First-principles data

optB88-vdW predicts that ordered GaTe₀.₅Se₀.₅ (space group P3m1) (remark: doubtful: it includes the strain energy of another functional's geometry) has a heat of formation of -0.44 eV atom⁻¹.
PBE predicts that substitutional phosphorus on the germanium site (PGe) (next to 4 Pb) in Pb₂SnCGe₂ (space group P3m1) (12.5% P) has a DOS near E_F (about ±0.4 eV) of 0.244 states/eV per atom.
rSCAN gives a (110)-oriented surface of Al₃PN₂ (space group Cmc2₁) (15.1 Å film) (remark: doubtful: it includes the strain energy of another functional's geometry) a surface energy σ of 1.38 J/m2.
PBEsol predicts that a (112̄0)-oriented surface of beta-molybdenum diboride (7.5 Å film) has a DOS near E_F (about ±0.2 eV) of 0.442 states/eV per atom.
LDA gives a sheet of InGaSe2 (space group R3m) (1 layer) (remark: doubtful) an ionization potential (IP) of 6.26 eV.
LDA gives a (100) thin film of vanadium dioxide (about 11 Å thick, with S for the outermost O) a DOS near E_F (about ±0.2 eV) of 0.666 states/eV per atom and a spin polarisation near the Fermi level of 14.67 %.
PET-OMat-S (machine-learned potential) predicts that Nb₂Hf₂C₂PN (space group I4/mmm) has a heat of formation of -0.78 eV atom⁻¹.
PBE predicts that a (101̄0)-oriented surface of wurtzite gallium nitride (space group P6₃mc) (5.5 Å film) has an ionization potential (IP) of 5.63 eV. In experiments on GaN (P63mc), the ionisation energy is 7.5 eV (p-type; sum of electron affinity and band gap).
PBEsol predicts that the (11-20) surface of TiTaC2 (space group R-3m) (6.2 Å film) has a DOS near E_F (about ±0.2 eV) of 0.479 states/eV per atom.
LDA gives ordered CrMo₀.₅W₀.₅N₂ (space group Fmm2) (remark: doubtful) a heat of formation of -0.77 eV atom⁻¹.
r2SCAN predicts that the (110) surface of zinc-blende FeN (space group F-43m) (6.0 Å film) (remark: doubtful: it includes the strain energy of another functional's geometry) has a surface energy σ of 1.74 J/m2.
r2SCAN gives Cu2SnS3 (space group Cc) a calculated largest E_g near the Fermi energy of 0.281 eV.
PBEsol predicts that NbMoN2 (space group P-6m2) has a length of lattice vector a of 2.932 angstrom and a c lattice constant of 5.447 angstrom.
PBE gives the (010) surface of PtNiSi2 (space group Pmc21) (11.7 Å film) a work function of 4.69 eV.
PBEsol predicts that Te₈S (space group C2) (remark: doubtful) has a G_Hill of 21.23 GPa, a polycrystalline Young's modulus (Hill) of 52.47 GPa, a Poisson's ratio ν_H in the Hill approximation of 0.235, an aggregate compressional wave velocity V_P of 3.114 km s⁻¹, a v_t (polycrystal) of 1.831 km s⁻¹ and an elastic-constant Debye temperature T_D of 193.0 K.
r²SCAN+D3(BJ)+SOC gives an ultrathin sheet of NbW₂S₄Se₂ (space group Cm) (2 layers) (remark: doubtful) a density of states at the Fermi level of 0.377 states/eV per atom.